ZrTaNbMoS8 (Cm), 1 + 1 superlattice / rev-vdW-DF2 / density of states N(E) averaged over approximately EF ± 0.4 eV: 0.544 states/eV per atom
Sr2Ag2Pd2ZnGe3 (No. 115), (1,1) superlattice / vdW-DF3-opt1 / density of states N(E) averaged over approximately EF ± 0.4 eV: 0.448 states/eV per atom
Co2PtPdSi2 (No. 115) / BEEF-vdW / density of states N(E) averaged over approximately EF ± 0.4 eV: 0.621 states/eV per atom
Ag2In2SeSTe2 (No. 160), (1,1) superlattice / MS-PBEl / density of states N(E) averaged over approximately EF ± 0.4 eV: 0.290 states/eV per atom
Mo6MgCd (No. 200), (1,1) superlattice / HSE06 (remark: doubtful: the average over energy may be far from the value at the Fermi level itself, and can even change the other way) / density of states N(E) averaged over approximately EF ± 0.4 eV: 0.329 states/eV per atom
Cr3Fe3N2 (No. 150), (1,1) superlattice / mBEEF / density of states N(E) averaged over approximately EF ± 0.4 eV: 0.856 states/eV per atom / spin polarization near EF: 1.18 % / maximum spin magnetic moment on a single atom: 2.310 μ_B
Hf3Nb3Si2 (R32), 1 + 1 superlattice / HSE06 / density of states N(E) averaged over approximately EF ± 0.4 eV: 0.871 states/eV per atom
NaLaNiCuAs2 (No. 187), (2,2) superlattice / r2SCAN / density of states N(E) averaged over approximately EF ± 0.4 eV: 0.500 states/eV per atom / VRH shear modulus G: 35.44 GPa / Young's modulus (Voigt–Reuss–Hill average): 87.70 GPa / elastic stiffness coefficient c11: 154.9 GPa / elastic stiffness coefficient c12: 64.28 GPa / elastic stiffness coefficient c13: 23.94 GPa
AlB2-type HfB2 (No. 191) / r2SCAN / density of states N(E) averaged over approximately EF ± 0.4 eV: 0.093 states/eV per atom / VRH shear modulus G: 253.1 GPa / Young's modulus (Voigt–Reuss–Hill average): 571.5 GPa / elastic stiffness coefficient c11: 621.3 GPa / elastic stiffness coefficient c12: 64.01 GPa / elastic stiffness coefficient c13: 122.7 GPa [expt.: shear modulus 228 GPa, Young's modulus 500 GPa (AlB2 type)]
TaCo3 (No. 139) / r2SCAN / density of states N(E) averaged over approximately EF ± 0.4 eV: 1.073 states/eV per atom
SrAuSnPb (No. 38), (1,1) superlattice / r2SCAN / density of states N(E) averaged over approximately EF ± 0.4 eV: 0.354 states/eV per atom
MgCdScN (No. 13), (2,2) superlattice / r2SCAN / density of states N(E) averaged over approximately EF ± 0.4 eV: 0.585 states/eV per atom